Within DFT (LDA), cubic CaPdBi (F-43m, #216) is found to have a volume of 24.1 Å³ per atom.